When a sheet of boron antimonide [Fmm2] (layer number N = 1) is calculated with rev-vdW-DF2, the mean distance to the nearest neighbour is 2.150 Å, the height between the outermost atoms is 0.000 Å and the lattice constant a is 3.725 Å.